## Ta₂MnCoIr₂Zn₂ [P4̄m2]
r²SCAN results
average volume of tantalum atoms by Bader partitioning: 13.3 Å3
average volume of manganese atoms by Bader partitioning: 11.9 Å3
average volume of cobalt atoms by Bader partitioning: 12.3 Å3
average volume of iridium atoms by Bader partitioning: 20.9 Å3
average volume of zinc atoms by Bader partitioning: 11.4 Å3

## Tl₃UTe₄ [P2/c]
r2SCAN+rVV10 results
maximum spin moment within an atomic sphere: 1.86 μB

## Ca₂Ge₃ [Cmcm]
r²SCAN results
absorption cross section per particle volume (C_abs/V) for a small sphere immersed in water, 400 to 700 nm: 12 μm²/μm³
absorption cross section per particle volume (C_abs/V) for a small sphere immersed in water, 700 to 1350 nm: 9.8 μm²/μm³

## LaY2MgAu4 [R-3m]
r²SCAN results
E_f: -0.8 eV atom⁻¹

## C₁₀H₁₀F₂S₂ [P1̄]
r2SCAN+rVV10 results
fluorine 2p occupation number per atom: 5.3
occupied F 2p band centre relative to the VBM: -6.53 eV

## BaTaTeO₆ [P3̄1c]
r²SCAN results
average Bader charge of Ba: 1.72 e
average Bader charge of Ta: 2.93 e
average Bader charge of Te: 2.89 e
average Bader charge of O: -1.26 e

## Rb₄RhTeCl₁₂ [P4/mmm]
r2SCAN+rVV10 results
Rh–Cl nearest-neighbor distance: 2.33 Å
Te–Cl nearest-neighbor distance: 2.51 Å
Rb–Cl nearest-neighbor distance: 3.46 Å

## Li₂In₂TeS₃ [C2]
r2SCAN+rVV10 results
E(VB) − E(VB−1): 0.15 eV

## TaZn₂ [Fd3̄m]
r²SCAN results
absorption cross section per particle volume (C_abs/V) for a small sphere immersed in water, 400 to 700 nm: 16 μm²/μm³
absorption cross section per particle volume (C_abs/V) for a small sphere immersed in water, 700 to 1350 nm: 5.0 μm²/μm³

## Cs₂Li₂GeCl₆ [C2/m]
r2SCAN+rVV10 results
theoretical electronic band gap: 3.7 eV

## Ti2Co2Ir2ZnAl [P-4m2]
r²SCAN results
Co spin moment magnitude (with SOC): 1.28 μB

## Zr₆TaIr₅ [Cmmm]
r²SCAN results
Zr–Ir nearest-neighbor distance: 2.84 Å
Zr–Ta nearest-neighbor distance: 2.87 Å